Simulation summary

SnCo$_2$Ce$_2$GeH$_2$ in No. 99 / RPA@r2SCAN (remark: doubtful: it includes the strain energy of another functional's geometry) / formation energy from the elements: -0.5 eV atom⁻¹
CaSn2Bi2 in R-3m / DFT-PBEsol / formation energy from the elements: -0.3 eV atom⁻¹